Computed values

gaseous SiH2(tBu), name: (tert-butyl)dihydridosilicon; ωB97M-V//ωB97X-D3(BJ); adiabatic electron affinity: 1.39 eV
HfF4(100) with one added HfF4 unit, reaction HfI* + 3 F* → HfF3I(g) at the added Hf atom (originally bonded to 6 F), 1.52 nm² supercell; ωB97M-V//r2SCAN+rVV10 (remark: not checked against measurements); energy cost of releasing the etch product from the surface into the gas phase: 2.11 eV
gaseous BCl2(OiPr), name: dichloro(isopropoxy)borane; r2SCAN-D4//ωB97X-D3(BJ) (remark: not checked against measurements); IE_v: 10.38 eV; adiabatic ionization energy: 10.04 eV
dissociation of adsorbed AlHI2 into adsorbed AlI2 and H on the Al/Co-terminated CoAl(110) surface; harmonic transition-state theory on RPBE//rev-vdW-DF2 (remark: an adsorbate has partly split; only an estimate, as no saddle converged); lg(k_fwd/s⁻¹) at 200 °C: 12.1; lg(k_fwd/s⁻¹) at 300 °C: 12.2; lg(k_fwd/s⁻¹) at 400 °C: 12.2
the gas-phase dissociative ionization e⁻ + SiClBrI2 → SiClBrI + I⁺ + 2 e⁻; r2SCAN-D4//ωB97X-D3(BJ) (remark: not checked against measurements); thermodynamic threshold energy at 0 K: 13.19 eV
Cu adatom on pseudomorphic 2 ML Nb/W(110); r2SCAN+rVV10 (remark: the added element's arrangement is assumed); nearest Nb neighbor distance in the transition-state geometry of the most favorable hop: 2.53 Å; vertical distance above the clean surface's outermost atom at the saddle of the minimum-barrier hop: 2.06 Å; Bader partial charge at the lowest-barrier hop's transition state: -0.40 e; magnitude of the adatom's Hirshfeld magnetic moment (spin only) at the easiest hop's transition state: 0.00 μ_B
single Ca adatom on a free-standing pristine InSe monolayer, adsorbed state, relaxed; r2SCAN+rVV10; Bader effective charge of Ca, positive for electron loss: 1.45 e; shortest Ca-Se distance: 2.77 Å
reaction Ru(dmbd)(CO)2* → Ru(dmbd)(CO)* + CO* on Ru(10-15), dmbd: 2,3-dimethylbutadiene; rev-vdW-DF2 (remark: the barrier may be far too high, as the path may not begin at the reactant's lowest pose; the path may not begin at the reactant's pose); Ru–C distance in the transition state, breaking bond: 2.39 Å; magnitude of the imaginary frequency at the transition state in the rigid-slab approximation: 213 cm-1; q_Bader(ads) at the TS: -0.87 e; ZPE(TS) − ZPE(reactant state): 0.02 eV